Calculated properties

| compound | space group | theory | result |
|---|---|---|---|
| Pt₅Co₄Pd | No. 83 | PBE | mean density of states in a window of roughly ±0.2 eV centred on EF 1.397 states/eV per atom; DOS spin polarization near EF -59.99 %; max. atomic spin moment ms 1.920 μ_B |
| MgZnGe₂O₆ | No. 15 | SevenNet-l3i5 (machine-learned potential) | heat of formation -1.85 eV atom⁻¹ |